DFT results

scalar-relativistic MP2 predicts that an isolated pair of neutral Ba and Re atoms (lowest electronic state found, relative to the separate atoms) (remark: not checked against measurements; lacks spin-orbit coupling, which matters here) has an interaction energy (2.2 Å apart) of 0.143 eV and an interaction energy (2.4 Å apart) of 0.131 eV.
scalar-relativistic Hartree-Fock gives an isolated pair of neutral He and Li atoms (lowest electronic state found, relative to the separate atoms) (remark: not checked against measurements) an interaction energy (2 Å apart) of 0.279 eV, an interaction energy (2.2 Å apart) of 0.227 eV, an interaction energy (2.4 Å apart) of 0.182 eV, an interaction energy (2.6 Å apart) of 0.142 eV, an interaction energy (2.8 Å apart) of 0.108 eV and an interaction energy (3 Å apart) of 0.080 eV.
scalar-relativistic MP2 gives a single gas-phase pair of neutral Cl and W atoms (lowest electronic state found, relative to the separate atoms) (remark: not checked against measurements; lacks spin-orbit coupling, which matters here) an interaction energy (1 Å apart) of 129.5 eV, an interaction energy (1.1 Å apart) of 82.37 eV, an interaction energy (1.2 Å apart) of 52.01 eV, an interaction energy (1.3 Å apart) of 32.19 eV, an interaction energy (1.4 Å apart) of 19.35 eV and an interaction energy (1.5 Å apart) of 10.83 eV.
scalar-relativistic r2SCAN predicts that a single gas-phase pair of neutral B and Kr atoms (lowest electronic state found, relative to the separate atoms) (remark: not checked against measurements) has an interaction energy (1.5 Å apart) of 5.693 eV, an interaction energy (1.6 Å apart) of 3.946 eV, an interaction energy (1.8 Å apart) of 1.982 eV, an interaction energy (2 Å apart) of 1.019 eV, an interaction energy (2.2 Å apart) of 0.511 eV and an interaction energy (2.4 Å apart) of 0.241 eV.
scalar-relativistic r2SCAN predicts that a single gas-phase pair of neutral Sc and As atoms (lowest electronic state found, relative to the separate atoms) (remark: not checked against measurements) has an interaction energy (0.6 Å apart) of 676.5 eV, an interaction energy (0.7 Å apart) of 408.7 eV, an interaction energy (0.8 Å apart) of 261.2 eV, an interaction energy (0.9 Å apart) of 169.6 eV, an interaction energy (1 Å apart) of 109.8 eV and an interaction energy (1.1 Å apart) of 70.82 eV.
scalar-relativistic ωB97M-V predicts that a single gas-phase pair of neutral Be and Se atoms (lowest electronic state found, relative to the separate atoms) (remark: not checked against measurements) has an interaction energy (1.4 Å apart) of 1.983 eV, an interaction energy (1.5 Å apart) of -0.300 eV and an interaction energy (1.6 Å apart) of -1.667 eV.
scalar-relativistic LDA gives a single gas-phase pair of neutral N and Ba atoms (lowest electronic state found, relative to the separate atoms) (remark: not checked against measurements) an interaction energy (1.8 Å apart) of -3.554 eV.
scalar-relativistic CCSD(T) gives an isolated pair of neutral N and Hg atoms (lowest electronic state found, relative to the separate atoms) (remark: not checked against measurements) an interaction energy (0.2 Å apart) of 8790.5 eV, an interaction energy (0.25 Å apart) of 5452.7 eV, an interaction energy (0.3 Å apart) of 3555.4 eV, an interaction energy (0.35 Å apart) of 2391.3 eV, an interaction energy (0.4 Å apart) of 1668.8 eV and an interaction energy (0.45 Å apart) of 1202.3 eV.